| formula | space group | system | theory | result | observed |
|---|---|---|---|---|---|
| Ta6Cu8Be15 | Fm-3m, #225 | - | DFT (r2SCAN) | magnetic moment per atom 0.00 Bohr magnetons per atom | - |
| Sc3PS2 | Immm | - | DFT (r2SCAN) | mass density 3.52 g/cm3; energy relative to the most stable decomposition products -5 meV per atom; cohesive energy (E_coh) 5.58 eV atom⁻¹; total DOS at the Fermi energy 0.42 per eV per atom | - |
| Mn4Co5Ga | P4/mmm | (001) surface | DFT (r2SCAN) | surface energy σ 2.01 J/m² | - |
| Zn3Ti2O7 | Cmc21, #36 | - | an optimally tuned hybrid with spin-orbit coupling | theoretical band gap E_g 4.44 eV | - |
| ZnCoTe3O8 | C2, #5 | - | r2SCAN+U | mass density 5.51 g/cm3; energy relative to the most stable decomposition products 0 meV per atom | - |
| B4 magnesium sulfide | - | - | DFT (r2SCAN) | optical dielectric constant 3.76; min ω_opt(Γ) 92 cm⁻¹; highest zone-centre vibrational frequency including the LO shift 438 cm⁻¹ | MgS (rock-salt, Fm-3m): electronic permittivity 5.11 |
| La3YO6 | R-3 | wavelength: 850, thickness: 1000, diameter: 20, bias: 1, gap: HSE06, bands: semilocal | HSE06, with r2SCAN's spin-orbit correction | theoretical photodiode E_g 5.37 eV | - |
| antimony trisulfide | Fd-3m, #227 | - | HSE06+D3 | theoretical band gap E_g 2.49 eV | Sb2S3 (antimonite, Pnma): band gap 1.7 eV |
| Bi2SbTe3 | P-3m1 | - | rev-vdW-DF2 | magnetic moment per atom 0.00 Bohr magnetons per atom | - |
| Cu2MgSiTeSe3 | Cm, #8 | - | a fit to the RPA's screening (on r2SCAN's bands) | inverse range of the dielectric screening 1.20 Å⁻¹ | - |
| In3S4 | Fd-3m, #227 | - | isotropic Eliashberg theory in r2SCAN | superconducting T_c within the isotropic approximation to Eliashberg theory 12.4 K | - |
| CaLaMgTaO6 | P21 | temperature: 300 | Boltzmann equation in r2SCAN | r2SCAN BTE lattice thermal conductivity at 300 K, averaged over x, y and z 3.64 W m-1 K-1; lowest directional κ_L at 300 K (r2SCAN) 3.44 W m-1 K-1; ratio of the largest to the smallest principal lattice thermal conductivity at 300 K calculated with r2SCAN 1.17; r2SCAN average phonon linewidth-to-frequency ratio at 300 K 2.5 %; relative coherence contribution to the lattice thermal conductivity at 300 K (BTE, r2SCAN) 12.43 % | - |
| TmTa3C4 | Cmmm, #65 | - | DFT (r2SCAN) | bulk modulus K 286 GPa | - |
| CuAlGeTe4 | I-4, #82 | - | DFT (r2SCAN) | lattice thermal conductivity along the a axis at 300 K from the Boltzmann transport equation with r2SCAN 5.32 W m-1 K-1; b-axis lattice thermal conductivity at 300 K from the Boltzmann transport equation with r2SCAN 5.32 W m-1 K-1; κ_L,c(300 K) from DFT (r2SCAN) + phonon BTE 5.15 W m-1 K-1; phonon mean-free-path at a normalised accumulated thermal conductivity of 0.5 at 300 K (Peierls–Boltzmann equation, r²SCAN) 90.5 nm; directionally averaged lattice thermal conductivity κ_l at 300 K for a monoisotopic composition (Peierls–Boltzmann equation, r2SCAN) 5.38 W m-1 K-1; four-phonon contribution to the total scattering rate of heat-carrying phonons at 300 K (BTE, r2SCAN) 8.1 % | - |
| Mg3CdS4 | P-43m | - | AMSET without the carriers' screening of phonons (r2SCAN's bands fitted to HSE06's, with spin-orbit coupling) | relative contribution of polar optical phonons to hole scattering in the pure crystal at 900 K 87 %; p-type power factor anisotropy at 900 K (AMSET, best-axis peak over worst-axis value at the same doping) 1.0; doping-optimised p-type AMSET power factor along the most favourable axis at 900 K 9.4 μW/(cm K²); AMSET electrical conductivity at 900 K for a hole concentration of 10¹⁹ cm⁻³ 2 S/cm; hole mobility at p = 10¹⁹ cm⁻³ and 900 K (AMSET) 1 cm2/V·s | - |
| ZnIn5S8 | F-43m, #216 | - | DFT (PBEsol) | mass density 4.76 g/cm3; energy relative to the most stable decomposition products 29 meV per atom; total DOS at the Fermi energy 0.20 per eV per atom | - |
| ordered CuGaTe1.5S0.5 | C2, #5 | - | Boltzmann equation in r2SCAN+rVV10 | relative coherence contribution to the lattice thermal conductivity at 300 K (BTE, r2SCAN) 0.76 %; ratio of κ_L in the most conductive direction to that in the least conductive at 300 K (Boltzmann transport, r²SCAN) 1.07; smallest eigenvalue of the κ_L tensor at 300 K (r2SCAN-BTE) 7.83 W m-1 K-1; mean relative phonon linewidth at 300 K (dispersion-corrected r2SCAN) 1.3 %; r2SCAN BTE lattice thermal conductivity at 300 K, averaged over x, y and z 8.10 W m-1 K-1 | - |
| kyawthuite (BiSbO4) | C2/c | - | r2SCAN+rVV10 | mass density 8.48 g/cm3; energy relative to the most stable decomposition products -81 meV per atom; cohesive energy (E_coh) 4.38 eV atom⁻¹ | - |
| SbS | C2/m, #12 | - | optB86b-vdW | ΔH_f -0.15 eV atom⁻¹ | - |
| spinel CdRh2O4 | - | temperature: 300 | hybrid DFT (HSE06) | lattice thermal conductivity along the most conductive direction at 300 K from the Boltzmann transport equation with HSE06 31.64 W m-1 K-1; average isotopically pure lattice thermal conductivity at 300 K (BTE, HSE06) 32.22 W m-1 K-1; fraction of the scattering of heat-carrying phonons arising from four-phonon (4ph) processes in an HSE06 Boltzmann transport calculation at 300 K 4.0 %; MFP below which phonons contribute 50% of κ_lat at 300 K (HSE06, BTE) 149.0 nm; a-axis lattice thermal conductivity at 300 K (BTE, HSE06) 31.64 W m-1 K-1; κ_lat along the b axis at 300 K from the phonon Boltzmann equation in HSE06 31.64 W m-1 K-1 | - |
| Ag6In | R-3 | (21-31) surface | DFT (r2SCAN) | surface energy σ 0.79 J/m² | - |
| Ba2CuGeSi2 | Pmm2, #25 | spin-orbit: if heavy | DFT (r2SCAN) | 300 K resistivity of 8-nm-wide square nanowires from r2SCAN, corrected for spin-orbit interaction where applicable 67.0 μΩ·cm | - |
| Zr6Ru7Al16 | Fm-3m, #225 | - | DFT (r2SCAN) | volume 16.0 Å^3/atom | - |
| Th3N4 | R-3m | - | hybrid DFT (HSE06) | ΔH_f -1.70 eV atom⁻¹ | formation enthalpy -1.914 eV/atom (298 K) |
| ScRe2 | P63/mmc, #194 | - | r2SCAN, from the optical spectrum | free-carrier plasma frequency ω_p 4.26 eV | - |
| Y2InN | P63/mmc, #194 | - | DFT (r2SCAN) | theoretical band gap E_g 0.00 eV | - |
| LaTeF | P63/mmc | - | DFT (r2SCAN) | lattice thermal conductivity along the a axis at 300 K from the Boltzmann transport equation with r2SCAN 4.34 W m-1 K-1; b-axis lattice thermal conductivity at 300 K from the Boltzmann transport equation with r2SCAN 4.34 W m-1 K-1; κ_L,c(300 K) from DFT (r2SCAN) + phonon BTE 5.29 W m-1 K-1; phonon mean-free-path at a normalised accumulated thermal conductivity of 0.5 at 300 K (Peierls–Boltzmann equation, r²SCAN) 19.6 nm; directionally averaged lattice thermal conductivity κ_l at 300 K for a monoisotopic composition (Peierls–Boltzmann equation, r2SCAN) 4.76 W m-1 K-1; four-phonon contribution to the total scattering rate of heat-carrying phonons at 300 K (BTE, r2SCAN) 13.7 % | - |
| Hf6C5 | C2/m, #12 | - | DFT (r2SCAN) | modulus of rigidity 166 GPa; Young's modulus E 394 GPa | - |
| GeSiO3 | R-3, #148 | - | HSE06+D3 | magnetic moment per atom 0.00 Bohr magnetons per atom | - |
| W3B2 | P4/mbm, #127 | - | the Boltzmann equation for a metal (on r2SCAN's electron-phonon coupling, with PBEsol's spin-orbit correction) | electron MFP at 300 K (r²SCAN, incl. SOC correction if any) 4.6 nm; phonon contribution to the electrical resistivity at 300 K at the r2SCAN level, with any spin-orbit coupling (SOC) correction included 25.48 μΩ·cm; 300 K resistivity of 8-nm-wide square nanowires from r2SCAN, corrected for spin-orbit interaction where applicable 35.5 μΩ·cm; electron mean free time in the Drude model at 300 K 5.97 fs; resistivity along the most resistive direction divided by that along the least resistive (r²SCAN, any spin-orbit correction included) 1.38; ρ_ph(300 K) along the best-conducting direction (r2SCAN, SOC-corrected where applicable) 23.16 μΩ·cm | - |
| Bi4Ge3O12 | I-43d | wavelength: 248, thickness: 2000, diameter: 80, bias: 5, gap: HSE06, bands: hse06 | AMSET (on HSE06's bands) | μ_n (photodiode) 10.3 cm2/V·s; photodiode hole mobility μ_h 3.7 cm2/V·s | - |
| HfCrB4 | Cmmm | (021) surface | DFT (PBEsol) | surface energy σ 3.13 J/m² | - |